{"compound": "GaN (0001) bearing three F atoms for each four Ga atoms of the top layer", "system": "recoil ejection of Ga from the surface, surface-normal outward recoil, Er = 15.05 eV, Ga with 3 Ga-N / 2 Ga-F bonds to the surface, 1.78 Å below the topmost atom, lateral cell 1.05 nm², 0 K, one trajectory", "method": "r2SCAN molecular dynamics", "magnetic moment within the Ga's atomic spheres (at 71.83 fs) [μB]": 0.00, "magnetic moment within the Ga's atomic spheres (at 82.99 fs) [μB]": 0.00, "magnetic moment within the Ga's atomic spheres (at 97.5 fs) [μB]": 0.00, "magnetic moment within the Ga's atomic spheres (at 113.29 fs) [μB]": 0.09, "magnetic moment within the Ga's atomic spheres (at 126.86 fs) [μB]": 0.10}